Compound; Space group; Theory; Remark; Result
tetragonal Sr₂Au₃Al₄Ge; P4̄m2, #115; DFT-r2SCAN; -; "Vzz(Sr) 2.65 ×10²¹ V/m²; EFG asymmetry parameter η at the Sr site 0.88; absolute value of the nuclear quadrupole coupling constant of strontium 19.6 MHz; highest-frequency Sr NQR line 3.05 MHz; Vzz(Ge) -11.7 ×10²¹ V/m²; EFG asymmetry parameter η at the Ge site 0.00"
CrRuZn; I4mm; DFT-r2SCAN; -; "imaginary part of the interband dielectric function at 3 eV 20; imaginary part of the interband dielectric function at 5 eV 8.6"
rhombohedral La₂YFe₉; R3̄m, #166; DFT-r2SCAN; -; formation energy 0.1 eV/atom
tetragonal HfVRh₆; P4/mmm, #123; DFT-r2SCAN; -; "elastic stiffness constant C11 460 GPa; elastic stiffness constant C12 116 GPa; elastic stiffness constant C13 194 GPa; elastic stiffness constant C33 391 GPa; elastic stiffness constant C44 186 GPa; elastic stiffness constant C66 106 GPa"
hexagonal BaCu₂Zn₃; P6/mmm, #191; DFT-r2SCAN; -; (ρλ)_max (worst transport axis) 15.0 ×10⁻¹⁶ Ω m²
hexagonal TiNiGa; P6̄2m, #189; DFT-r2SCAN; -; "d(log moment)/d(log volume) -1.18; bulk modulus B 160 GPa"
orthorhombic ScHfZr₁₄; Amm2, #38; DFT-r2SCAN; -; "average atomic basin volume of scandium from Bader analysis 14.3 Å3; average atomic basin volume of hafnium from Bader analysis 24.1 Å3; average atomic basin volume of zirconium from Bader analysis 23.9 Å3"
rhombohedral Na₃Cr₃GeO₈; R3̄m, #166; r2SCAN+U; -; Curie–Weiss temperature -135 K
monoclinic Ni₄PdN; C2/c, #15; DFT-r2SCAN; -; "nearest-neighbour Ni–N distance 1.84 Å; nearest-neighbour Ni–Pd distance 2.54 Å"
monoclinic CsZnCl₃; C2/m, #12; r2SCAN+rVV10; -; formation energy -1.9 eV/atom
tetragonal Ba₂InMoO₆; I4/mmm, #139; r2SCAN+U; -; "Néel temperature TN 11 K; T_ord (mean field) 28 K; Curie–Weiss temperature -30 K; magnon bandwidth 14 meV; max. magnon speed 9.1 km s⁻¹"
tetragonal CaPd₉In₂; P4/mmm, #123; DFT-r2SCAN; metallic, and in good metals electrons carry most of the heat; "K/G 3.67; longitudinal sound velocity vL 4.26 km s⁻¹; shear wave velocity 1.91 km s⁻¹; Debye sound velocity vD 2.15 km s⁻¹; ΘD 252 K; minimum phonon thermal conductivity 0.70 W m⁻¹ K⁻¹"